Simulation summary

orthorhombic TlTaSe$_{3}$(001) in Pnma, d$_{slab}$ = 22.1 Å by HISS -> calculated E$_{g}$ (direct) 1.183 eV
monoclinic GeSbTe$_{3}$ in P2$_{1}$/m, 2D sheet, 1 layer thick by LDA (remark: doubtful: it includes the strain energy of another functional's geometry) -> enthalpy of formation -0.01 eV atom⁻¹
triclinic InAlSe$_{2}$(010) in P$\bar{1}$, d$_{slab}$ = 15.1 Å by TM -> IP 5.03 eV
Nb₃ReSe₈ in Cm, no. 8, 2D sheet, 1 ML by rVV10 -> cleaving energy 0.47 J m-2
trigonal Nb$_{2}$Pt$_{2}$S$_{7}$Br in P3m1, intermediate pair by rVV10 -> defect–defect interaction energy (negative if attractive) 0.894 eV
orthorhombic CrCoB in Fmmm by HSE -> calculated energy gap 0.00 eV
cubic HfFe$_{2}$Ge(110) in Fm$\bar{3}$m, d$_{slab}$ = 16.7 Å by GGA-PBEsol (remark: doubtful) -> net spin moment 0.06 μB per atom
orthorhombic In$_{2}$AlAs$_{3}$(010) in Imm2, d$_{slab}$ = 18.9 Å by GGA-PBEsol -> CBM depth below vacuum 4.24 eV
MnNi$_{4}$Ge, (100)-oriented film, film thickness ~11 Å, plane indexed on the ordered lattice, Au replacing the outermost Ni atoms by HSE -> calculated energy gap 0.00 eV
monoclinic Au$_{4}$GeBi$_{2}$ in P2$_{1}$/m, neutral Au$_\text{Bi}$ defect (next to 6 Au and 1 Ge), cell size N$_{atoms}$ = 28 by HISS -> DOS near E$_{F}$ (about ±0.4 eV) 0.326 states/eV per atom
hexagonal ZrMo$_{3}$S$_{8}$ in P$\bar{6}$m2, Bi$_\text{Mo}$ defect (site 2 of 2), 1-in-9 replacement by rVV10 -> DOS near E$_{F}$ (about ±0.4 eV) 0.258 states/eV per atom
orthorhombic Ru$_{3}$Co$_{2}$Cu(010) in Amm2, d$_{slab}$ = 5.2 Å by r²SCAN (remark: doubtful) -> work function Φ 4.44 eV